Simulation summary

According to r2SCAN+rVV10 with HSE06 band edges, the YF₃(010)/CuInS₂(110) heterojunction has a barrier height for holes going from the film to the substrate of -5.35 eV and a barrier height for electrons going from the substrate to the film of 3.78 eV.

According to r2SCAN+rVV10 with HSE06 band edges, Pmn21 Ag3AsS4(110) on Pmn21 AgCd2GaS4(110) has a barrier height for holes going from the film to the substrate of 0.14 eV and a barrier height for electrons going from the substrate to the film of -0.49 eV.

At the HSE06 level, the ZnSe(110)/InGaAs₂(112) [zincblende (110)] heterojunction (remark: not checked against measurements) shows a barrier height for holes going from the film to the substrate of -0.99 eV and a barrier height for electrons going from the substrate to the film of 0.77 eV.

At the r2SCAN+rVV10 with HSE06 band edges level, the Sc₂O₃(110)/RbF(100) heterojunction shows a barrier height for holes going from the film to the substrate of 2.70 eV and a barrier height for electrons going from the substrate to the film of 0.64 eV.

At the r2SCAN+rVV10 with HSE06 band edges level, R-3m NaLuS2(10-11) on C2/c SrSiO3(11-1) shows a barrier height for holes going from the film to the substrate of 2.48 eV and a barrier height for electrons going from the substrate to the film of -0.73 eV.

At the r2SCAN+rVV10 with HSE06 band edges level, the MoO₃(100)/SrS(100) heterojunction shows a barrier height for holes going from the film to the substrate of -2.33 eV and a barrier height for electrons going from the substrate to the film of -2.54 eV.

At the r2SCAN+rVV10 with dielectric-dependent hybrid r2SCAN band edges level, the AlSb(110)/InP(110) heterojunction shows a barrier height for holes going from the film to the substrate of 0.75 eV.

According to r2SCAN+rVV10 with HSE06 band edges, the ScAlN₂(010) [wurtzite (10-10)]/InSe(0001) (P6₃/mmc) heterojunction has a barrier height for holes going from the film to the substrate of 0.39 eV and a barrier height for electrons going from the substrate to the film of 3.48 eV.

At the r2SCAN+rVV10 with HSE06 band edges level, the MgSiN₂(120)/Ga₃PO₇(11-20) heterojunction shows a barrier height for holes going from the film to the substrate of 1.50 eV and a barrier height for electrons going from the substrate to the film of 1.62 eV.

According to r2SCAN+rVV10 with HSE06 band edges, R-3m RbSmS2(0001) on Cmc21 ZrGeTe4(010) (remark: 4f levels left out) has a barrier height for holes going from the film to the substrate of 0.33 eV and a barrier height for electrons going from the substrate to the film of 2.79 eV.

At the r2SCAN+rVV10 with HSE06 band edges level, the Bi₂Te₂S(0001)/Zn₂SiO₄(21-31) heterojunction shows a barrier height for holes going from the film to the substrate of 1.93 eV.

At the r2SCAN+rVV10 with HSE06 band edges level, the Cu₃NbSe₄(100)/LaSF(001) heterojunction shows a barrier height for holes going from the film to the substrate of 1.13 eV and a barrier height for electrons going from the substrate to the film of 0.93 eV.